Simulation summary

Task: estimate the ωB97M-V//ωB97X-D3(BJ) result for gaseous Mo(NtBu) (name: (tert-butylimido)molybdenum) (remark: not checked against measurements).
Answer: vertical photodetachment energy of the anion 0.96 eV